Q: What does transition-state theory on HSE06-D3(BJ)//r²SCAN+rVV10 give for the reaction GeH3SiH3(g) → GeH3* + SiH3* (dissociative adsorption) at two neighbouring rebonded atoms at a step's foot (bare Si and bare Si) on otherwise H-saturated Si(001)(2×1) containing rebonded SB steps (4.73 nm² surface cell) (remark: r2SCAN+rVV10 missed its lab check on barriers)?
A: The log10 of the rate of crossing the barrier in s⁻¹ (from the gas at 1 Torr, per free site, 400 °C) is 4.4, the log10 of the rate of crossing the barrier in s⁻¹ (from the gas at 1 Torr, per free site, 600 °C) is 3.7, the log10 of the rate of crossing the barrier in s⁻¹ (from the gas at 1 Torr, per free site, 800 °C) is 3.3, the log10 of the rate of crossing the barrier in s⁻¹ (from the gas at 1 Torr, per free site, 1000 °C) is 3.1, the log10 of the rate constant of crossing the barrier in s⁻¹ (from the adsorbed state, 400 °C) is 11.0 and the log10 of the rate constant of crossing the barrier in s⁻¹ (from the adsorbed state, 600 °C) is 11.2.

Q: What does transition-state theory on rev-vdW-DF2//r²SCAN+rVV10 give for the reaction H2O(g) → OH* + H* (dissociative adsorption) at neighbouring atoms of two dimers in one row (bare Ge and bare Ge) on clean Si(001)-2×1 (2.36 nm² cell) (remark: r2SCAN+rVV10 missed its lab check on barriers; a state with two lone dangling bonds may have a lower, spin-polarized form)?
A: The log10 of the rate of crossing the barrier in s⁻¹ (from the gas at 1 Torr, per free site, 400 °C) is 0.6, the log10 of the rate of crossing the barrier in s⁻¹ (from the gas at 1 Torr, per free site, 600 °C) is 1.0, the log10 of the rate of crossing the barrier in s⁻¹ (from the gas at 1 Torr, per free site, 800 °C) is 1.3 and the log10 of the rate of crossing the barrier in s⁻¹ (from the gas at 1 Torr, per free site, 1000 °C) is 1.5.

Task: estimate the transition-state theory on RPBE//r²SCAN+rVV10 result for the reaction PH3(g) → PH2* + H* (dissociative adsorption; PH2 goes to the Ge atom and H to the P atom) at the two atoms of one dimer (bare Ge and bare P) on clean Ge(001) 2×1 (2.56 nm² surface cell) (remark: r2SCAN+rVV10 missed its lab check on barriers).
Answer: log10 of the rate of crossing the barrier in s⁻¹ (from the gas at 1 Torr, per free site, 300 °C) -1.8, log10 of the rate of crossing the barrier in s⁻¹ (from the gas at 1 Torr, per free site, 400 °C) -1.2 and log10 of the rate of crossing the barrier in s⁻¹ (from the gas at 1 Torr, per free site, 500 °C) -0.7

Q: What does transition-state theory on ωB97M-V//r²SCAN+rVV10 give for the reaction N-BCl2* + N2H4 → N-BCl(NHNH2)* + HCl (co-reactant's ligand exchange; following N-H* + BCl3 → N-BCl2* + HCl; the grafted B is bonded to one NH of the surface) on β-Si3N4(0001) with 6.0 NH2 and 6.0 NH per nm² (1.50 nm² cell) (remark: r2SCAN+rVV10 missed its lab check on barriers; the products lie above the transition state)?
A: The log10 of the rate of crossing the barrier in s⁻¹ (from the gas at 1 Torr, per free site, 200 °C) is 5.0, the log10 of the rate of crossing the barrier in s⁻¹ (from the gas at 1 Torr, per free site, 300 °C) is 4.2, the log10 of the rate of crossing the barrier in s⁻¹ (from the gas at 1 Torr, per free site, 400 °C) is 3.6, the log10 of the rate constant of crossing the barrier in s⁻¹ (from the adsorbed state, 100 °C) is 5.1, the log10 of the rate constant of crossing the barrier in s⁻¹ (from the adsorbed state, 200 °C) is 6.8 and the log10 of the rate constant of crossing the barrier in s⁻¹ (from the adsorbed state, 300 °C) is 7.9.

Task: estimate the transition-state theory on r²SCAN+rVV10 result for the reaction O-HfCl(OH)2* + H2O → O-Hf(OH)3* + HCl (co-reactant's ligand exchange; following O-H* + HfCl4 → O-HfCl3* + HCl and then O-HfCl3* + H2O → O-HfCl2(OH)* + HCl and then O-HfCl2(OH)* + H2O → O-HfCl(OH)2* + HCl; the grafted Hf is bonded to one O and one OH of the surface) on hydroxylated α-cristobalite SiO2(101) with 4.9 single silanols per nm² (1.63 nm² surface cell) (remark: this method missed its lab check on barriers; the products lie above the transition state; the saddle may be that of another motion).
Answer: log10 of the rate of crossing the barrier in s⁻¹ (from the gas at 1 Torr, per free site, 100 °C) 2.2, log10 of the rate of crossing the barrier in s⁻¹ (from the gas at 1 Torr, per free site, 200 °C) 2.3, log10 of the rate of crossing the barrier in s⁻¹ (from the gas at 1 Torr, per free site, 300 °C) 2.3, log10 of the rate of crossing the barrier in s⁻¹ (from the gas at 1 Torr, per free site, 400 °C) 2.4, log10 of the rate constant of crossing the barrier in s⁻¹ (from the adsorbed state, 100 °C) 2.4 and log10 of the rate constant of crossing the barrier in s⁻¹ (from the adsorbed state, 200 °C) 4.5

Q: What does transition-state theory on rev-vdW-DF2//r²SCAN+rVV10 give for the reaction C-H* + HfCl4 → C-HfCl3* + HCl (ligand exchange on a hydrogen-ended surface) on diamond(111), with one H on each top C atom (0.88 nm² surface cell) (remark: not checked against measurements)?
A: The log10 of the rate of crossing the barrier in s⁻¹ (from the gas at 1 Torr, per free site, 100 °C) is -42.8, the log10 of the rate of crossing the barrier in s⁻¹ (from the gas at 1 Torr, per free site, 200 °C) is -33.6, the log10 of the rate of crossing the barrier in s⁻¹ (from the gas at 1 Torr, per free site, 300 °C) is -27.5, the log10 of the rate of crossing the barrier in s⁻¹ (from the gas at 1 Torr, per free site, 400 °C) is -23.3, the log10 of the rate constant of crossing the barrier in s⁻¹ (from the adsorbed state, 100 °C) is -35.2 and the log10 of the rate constant of crossing the barrier in s⁻¹ (from the adsorbed state, 200 °C) is -25.2.

Q: What does transition-state theory on RPBE//r²SCAN+rVV10 give for the reaction SiH2Cl2(g) → SiHCl2* + H* (dissociative adsorption) at neighbouring atoms of two dimers in one row (bare Ge and bare Ge) on clean Ge(001) 2×1 (2.56 nm² surface cell) (remark: r2SCAN+rVV10 missed its lab check on barriers)?
A: The log10 of the rate of crossing the barrier in s⁻¹ (from the gas at 1 Torr, per free site, 300 °C) is -5.1, the log10 of the rate of crossing the barrier in s⁻¹ (from the gas at 1 Torr, per free site, 400 °C) is -4.2 and the log10 of the rate of crossing the barrier in s⁻¹ (from the gas at 1 Torr, per free site, 500 °C) is -3.5.

Task: estimate the transition-state theory on rev-vdW-DF2//r²SCAN+rVV10 result for the ligand transfer F* + Hhfac → hfac* + HF, which hands hfac to a top Hf atom (originally bonded to 5 F and 3 O) on fluorinated (-111) surface of monoclinic HfO2 with 18.3 F atoms per nm² (1.31 nm² surface cell) (remark: r2SCAN+rVV10 missed its lab check on barriers; the barrier may be largely the molecule's release from another site; the starting site has a lower form; the surface is metastable, as it has a lower form).
Answer: log10 of the rate of crossing the barrier in s⁻¹ (from the gas at 1 Torr, per free site, 150 °C) -9.0, log10 of the rate of crossing the barrier in s⁻¹ (from the gas at 1 Torr, per free site, 250 °C) -7.5, log10 of the rate of crossing the barrier in s⁻¹ (from the gas at 1 Torr, per free site, 350 °C) -6.5, log10 of the rate constant of crossing the barrier in s⁻¹ (from the adsorbed state, 150 °C) -0.8, log10 of the rate constant of crossing the barrier in s⁻¹ (from the adsorbed state, 250 °C) 1.8 and log10 of the rate constant of crossing the barrier in s⁻¹ (from the adsorbed state, 350 °C) 3.5

Task: estimate the transition-state theory on r²SCAN+rVV10 result for the reaction SiH3CH3(g) → SiH2CH3* + H* (dissociative adsorption) at the two atoms of one dimer (bare Si and bare Si) on Si0.25Ge0.75(001)-(2×1), clean surface (2.51 nm² surface cell) (remark: this method missed its lab check on barriers; one random arrangement of the alloy).
Answer: log10 of the rate of crossing the barrier in s⁻¹ (from the gas at 1 Torr, per free site, 300 °C) 3.5, log10 of the rate of crossing the barrier in s⁻¹ (from the gas at 1 Torr, per free site, 400 °C) 3.3, log10 of the rate of crossing the barrier in s⁻¹ (from the gas at 1 Torr, per free site, 500 °C) 3.1, log10 of the rate constant of crossing the barrier in s⁻¹ (from the adsorbed state, 300 °C) 9.8, log10 of the rate constant of crossing the barrier in s⁻¹ (from the adsorbed state, 400 °C) 10.2 and log10 of the rate constant of crossing the barrier in s⁻¹ (from the adsorbed state, 500 °C) 10.4

Q: What does transition-state theory on r²SCAN+rVV10 give for the etch step SF6(g) → F (on 3 Mo) + SF5 (near the surface, with no covalent bond to it), where the SF5 is held as an anion (SF6 breaking its S-F bond) on monolayer MoS2, with one top S in 16 missing (1.40 nm² cell) (remark: not checked against measurements)?
A: The log10 of the rate of crossing the barrier in s⁻¹ (from the gas at 1 Torr, per free site, 25 °C) is -6.9, the log10 of the rate of crossing the barrier in s⁻¹ (from the gas at 1 Torr, per free site, 250 °C) is -2.5, the log10 of the rate of crossing the barrier in s⁻¹ (from the gas at 1 Torr, per free site, 600 °C) is 0.2, the log10 of the rate constant of crossing the barrier in s⁻¹ (from the adsorbed state, 25 °C) is -1.2, the log10 of the rate constant of crossing the barrier in s⁻¹ (from the adsorbed state, 250 °C) is 5.0 and the log10 of the rate constant of crossing the barrier in s⁻¹ (from the adsorbed state, 600 °C) is 8.4.

Q: What does transition-state theory on rev-vdW-DF2//r²SCAN+rVV10 give for the ligand transfer F* + HI → I* + HF, which hands I to a top Zr atom (originally bonded to 6 F) on ZrF4(100) in the β phase (1.54 nm² surface cell) (remark: r2SCAN+rVV10 missed its lab check on barriers; a lower path may exist; the products lie above the transition state)?
A: The log10 of the rate of crossing the barrier in s⁻¹ (from the gas at 1 Torr, per free site, 150 °C) is -0.5, the log10 of the rate of crossing the barrier in s⁻¹ (from the gas at 1 Torr, per free site, 250 °C) is 0.0, the log10 of the rate of crossing the barrier in s⁻¹ (from the gas at 1 Torr, per free site, 350 °C) is 0.3, the log10 of the rate constant of crossing the barrier in s⁻¹ (from the adsorbed state, 150 °C) is 5.4, the log10 of the rate constant of crossing the barrier in s⁻¹ (from the adsorbed state, 250 °C) is 6.7 and the log10 of the rate constant of crossing the barrier in s⁻¹ (from the adsorbed state, 350 °C) is 7.6.

Task: estimate the transition-state theory on HSE06-D3(BJ)//r²SCAN+rVV10 result for the reaction AsH3(g) → AsH2* + H* (dissociative adsorption) at the two atoms of one dimer (bare Si and bare Si) on adsorbate-free Si(001)-2×1 with one Sn atom on the nearest crystallographically similar top site not bonded to the site (2.36 nm² surface cell) (remark: r2SCAN+rVV10 missed its lab check on barriers).
Answer: log10 of the rate of crossing the barrier in s⁻¹ (from the gas at 1 Torr, per free site, 1000 °C) 4.4

Q: What does transition-state theory on r²SCAN+rVV10 give for the etch step HBr(g) → Br (on 3 Au) + H (on 1 Au) (HBr breaking its H-Br bond) on pristine Au(111) surface (1.16 nm² surface cell) (remark: not checked against measurements)?
A: The log10 of the rate of crossing the barrier in s⁻¹ (from the gas at 1 Torr, per free site, 250 °C) is 4.1, the log10 of the rate of crossing the barrier in s⁻¹ (from the gas at 1 Torr, per free site, 600 °C) is 3.7, the log10 of the rate constant of crossing the barrier in s⁻¹ (from the adsorbed state, 25 °C) is 9.1, the log10 of the rate constant of crossing the barrier in s⁻¹ (from the adsorbed state, 250 °C) is 10.4 and the log10 of the rate constant of crossing the barrier in s⁻¹ (from the adsorbed state, 600 °C) is 11.1.

Q: What does transition-state theory on RPBE//r²SCAN+rVV10 give for the reaction O-H* + SiH2Cl2 → O-SiH2Cl* + HCl (first ligand exchange) on hydroxylated α-Al2O3(0001), with 15.3 bridging OH per nm² (1.37 nm² cell) (remark: r2SCAN+rVV10 missed its lab check on barriers; the products lie above the transition state)?
A: The log10 of the rate of crossing the barrier in s⁻¹ (from the gas at 1 Torr, per free site, 100 °C) is -12.7, the log10 of the rate of crossing the barrier in s⁻¹ (from the gas at 1 Torr, per free site, 200 °C) is -10.0, the log10 of the rate of crossing the barrier in s⁻¹ (from the gas at 1 Torr, per free site, 300 °C) is -8.2 and the log10 of the rate of crossing the barrier in s⁻¹ (from the gas at 1 Torr, per free site, 400 °C) is -6.9.

Q: What does transition-state theory on RPBE//r²SCAN+rVV10 give for the etch step *Mo + *OH + HF(g) → *Mo-F + H2O(g) (HF turning OH into H2O; once the site has reacted with 1 HF) on Mo(110), with half a layer of O in threefold hollows (2×1) (1.12 nm² surface cell) (remark: not checked against measurements; a lower path may exist; the products lie above the transition state)?
A: The log10 of the rate of crossing the barrier in s⁻¹ (from the gas at 1 Torr, per free site, 25 °C) is -1.8, the log10 of the rate of crossing the barrier in s⁻¹ (from the gas at 1 Torr, per free site, 250 °C) is -0.1, the log10 of the rate of crossing the barrier in s⁻¹ (from the gas at 1 Torr, per free site, 600 °C) is 0.8, the log10 of the rate constant of crossing the barrier in s⁻¹ (from the adsorbed state, 25 °C) is 4.7 and the log10 of the rate constant of crossing the barrier in s⁻¹ (from the adsorbed state, 250 °C) is 8.0.

Q: What does transition-state theory on r²SCAN+rVV10 give for the ligand transfer O* + SO2Cl2 → O-SO2Cl* + Cl*, which hands Cl to a top Ti atom (originally bonded to 5 O) on bare r-TiO2(110) (r = rutile) (1.15 nm² surface cell) (remark: not checked against measurements; a higher saddle may lie on the way; sensitive to the slab's thickness; the barrier may be largely the molecule's release from another site)?
A: The log10 of the rate of crossing the barrier in s⁻¹ (from the gas at 1 Torr, per free site, 150 °C) is -8.7, the log10 of the rate of crossing the barrier in s⁻¹ (from the gas at 1 Torr, per free site, 250 °C) is -6.9, the log10 of the rate of crossing the barrier in s⁻¹ (from the gas at 1 Torr, per free site, 350 °C) is -5.6, the log10 of the rate constant of crossing the barrier in s⁻¹ (from the adsorbed state, 150 °C) is -7.8, the log10 of the rate constant of crossing the barrier in s⁻¹ (from the adsorbed state, 250 °C) is -3.8 and the log10 of the rate constant of crossing the barrier in s⁻¹ (from the adsorbed state, 350 °C) is -1.1.